First-principles data

Task: estimate the r²SCAN+rVV10 result for the (101) surface of K2ZnO2 (space group Ibam).
Answer: surface energy γ 0.6 J/m²

Q: What does r²SCAN give for the Ir4Y5Ge10(100) surface (space group P4/mbm, tetragonal)?
A: The surface energy γ is 1.5 J/m².

Task: estimate the RPBE result for the (041) surface of CoPd (space group Cmcm).
Answer: surface energy γ 1.5 J/m²

Q: What does r²SCAN give for the (100) surface of Zr5PdGe2 (space group Cmcm)?
A: The surface energy γ is 1.6 J/m².